formula  symmetry  system  theory  remark  result
monoclinic Ga2Se2S  Cm  (100) plane strained biaxially by -4.5%, remaining dimensions unchanged  HSE06+D3(BJ)  -  calculated band gap 1.6 eV
orthorhombic CaO3  Aea2  -  mBJ  -  electron effective mass 1.66 m_0
Ta3Rh5  Cmmm  +0.8% biaxial strain in the (001) plane  HSE  -  cell volume per atom 15 A^3/atom
tetragonal LiAgGa2Te4  I-4  +2.4% strain applied along the [110] axis  HSE  -  calculated band gap 1.9 eV
tetragonal BaMn2BiAs  I4mm  -  r²SCAN  not the ground state; doubtful: it relaxed to a cell whose proportions differ from the given one's by over 8%  formation energy -0.6 eV per atom
hexagonal CaRh3GaGe  P-6m2  -  LDA (VWN)  -  DOS near EF (about ±0.2 eV) 0.464 states/eV per atom
tetragonal Fe2Pd5Pt  I4/mmm  -  r²SCAN  -  calculated band gap 0.0 eV
trigonal TiWS2Te2  P3m1  -  rVV10  -  formation energy -0.6 eV per atom
hexagonal LiClF2  P63/mmc  -  DFT-LDA  -  lowest optical phonon frequency at Γ (imaginary shown as negative) -67.00 cm-1
Ta2NbAsB2  Amm2  -  GGA-PBEsol  -  DOS near EF (about ±0.2 eV) 0.741 states/eV per atom
zinc-blende magnesium selenide  -  ε_biax = +1.5% in the (001) plane  DFT-LDA  -  energy difference ΔE with respect to the unstrained lattice 1.363 meV/atom; ⟨σ∥⟩ (tension positive) 0.581 GPa
cubic Ba2ZrTiS6  Fm-3m  -  r²SCAN  -  cell volume per atom 24 A^3/atom
rhombohedral YTlSTe  R3m  -  N12-SX  -  calculated band gap 2.0 eV
Ba2Bi2O2Te3  C2/m  -  GGA-PBEsol  -  lowest optical phonon frequency at Γ (imaginary shown as negative) 48.14 cm-1
tetragonal CaMg2Ag2  I4/mmm  ε_biax = -1% in the (100) plane  r²SCAN  doubtful: the k-mesh, or the interpolation on it, may be too coarse  ε⊥ (normal to the (100) plane) 1.406 %
rhombohedral ordered Si0.5Ge0.125Sn0.375  R3m  -  PET-OMAD-S (machine-learned potential)  -  Voigt–Reuss–Hill shear modulus 21.10 GPa; Young's modulus E in the Hill approximation 56.67 GPa; elastic stiffness constant C11 91.72 GPa; elastic stiffness constant C12 41.03 GPa; elastic stiffness constant C13 40.81 GPa; elastic stiffness constant C33 113.6 GPa